Simulation summary

Compound & Case & Method & Remark & Relaxation energy in charge state +2, from the equilibrium geometry of charge state +3 [eV] & HR factor, q = +2, starting at the q = +3 geometry \\
\hline
GaN & F_i–P_N pair, total spin moment of 0 μB in the +3 charge state and 1 μB in the +2 charge state, with a metastable structure in the +2 charge state & r²SCAN & it has rearranged away from the named sites; one charge is never the lowest (negative U); from an extrapolated curve; such values missed their lab check & 0.94 & 37 \\